Computed values

According to hybrid DFT (HSE06), Al$_{2}$Sr$_{3}$O$_{6}$ (No. 148) has a formation energy of -3.01 eV/atom. In the lab, Al2Sr3O6 (Pa-3) shows a formation enthalpy of -3544.7 kJ/mol (298 K).
At the r2SCAN+rVV10 level, V$_{3}$Ba$_{5}$O$_{12}$F apatite shows a formation energy of -3.26 eV/atom.
At the r2SCAN+rVV10 level, NaScGe2O6 (C2/c) shows a formation energy of -2.47 eV/atom.
According to DFT (r2SCAN), Sn$_{3}$Pd$_{12}$Ta (No. 123) has a formation energy of -0.50 eV/atom.
According to r2SCAN+rVV10, BaYCuS3 (Cmcm) has a formation energy of -2.01 eV/atom.
According to DFT (r2SCAN), Zn$_{4}$Pt$_{2}$Ca (No. 139) has a formation energy of -0.54 eV/atom.
According to DFT (r2SCAN), SnTi$_{4}$O$_{10}$ (No. 1) (NSP calculation) has a formation energy of -3.00 eV/atom.
According to DFT (r2SCAN), Mo$_{2}$Ta$_{2}$C$_{3}$ (No. 12) has a formation energy of -0.41 eV/atom.
At the DFT (r2SCAN) level, SnRh$_{6}$Sb (No. 225) shows a formation energy of -0.25 eV/atom.
According to DFT (r2SCAN), Y2FeAl4Ge2 (I4/mmm) has a formation energy of -0.59 eV/atom.
According to r2SCANh, Ag24(NO4)(PO4)7 (I23) has a formation energy of -1.10 eV/atom.
According to HSE06+D3, AlZnSbTe (No. 160) has a formation energy of -0.34 eV/atom.
At the DFT (r2SCAN) level, Ta$_{2}$HfN$_{4}$ (No. 63) shows a formation energy of -1.44 eV/atom.
According to DFT (r2SCAN), NiHf$_{2}$AsP (No. 194) has a formation energy of -1.15 eV/atom.
According to r2SCAN+rVV10, Zn$_{23}$Ca$_{6}$ (No. 225) has a formation energy of -0.25 eV/atom.
At the DFT (r2SCAN) level, γ2-Mn5Al8 (R3m) shows a formation energy of -0.18 eV/atom. When it is measured, the formation enthalpy is -40.8 kcal/mol (298 K).
At the DFT (r2SCAN) level, K$_{2}$CaWO$_{10}$P$_{2}$ (No. 5) shows a formation energy of -2.63 eV/atom.
According to r2SCAN0, Sr$_{7}$LuZr$_{8}$B$_{16}$O$_{48}$ (No. 1) has a formation energy of -3.21 eV/atom.
At the optB86b-vdW level, AlAsO$_{3}$ (No. 148) shows a formation energy of -2.26 eV/atom.
According to DFT (r2SCAN), Ni2BiS (P-6m2) has a formation energy of -0.05 eV/atom.
At the DFT (PBEsol) level, Mo2BC (Cmcm) shows a formation energy of -0.34 eV/atom.
At the DFT (r2SCAN) level, HfNb2C2N (Immm) shows a formation energy of -1.04 eV/atom.
According to hybrid DFT (HSE06), SrMo5O8 (P21/c) has a formation energy of -1.99 eV/atom.
At the DFT (r2SCAN) level, InGa3As4 (P-43m) shows a formation energy of -0.42 eV/atom.